First-principles data

Crystal & Space group & Case & Functional & Remark & ΔE$_{form}$ (+1% strain, uniaxial stress ∥ [110], q = +1, E$_{F}$ at VBM, most stable orientation) [meV] \\
\hline
3C-SiC & F-43m & Ni on Si's site, in its lowest form at each charge & DFT-HSE06 & it may have changed its form; not checked against measurements & -26 \\